First-principles data

- reaction Ru(acac)3(g) + 9 O2(g) → Ru(s) + 9 CO2(g) + 6 CO(g) + 21/2 H2(g), acac: acetylacetonate: ωB97M(2) with measured sublimation enthalpies (remark: the same calculation in ωB97M-V missed its lab check) ΔH(298 K) of reaction -31.59 eV
- reaction MoF5(gas) + 5/2 H2O(gas) ⟶ Mo(solid) + 5/4 O2(gas) + 5 HF(gas): ωB97M-V with measured sublimation enthalpies (remark: this method missed its lab check) ΔH(298 K) of reaction 5.57 eV